| Crystal | Space group | Theory | g(EF) [per eV per atom] |
|---|---|---|---|
| Mg2Au2Al3 | C2/m | DFT-r2SCAN | 0.29 |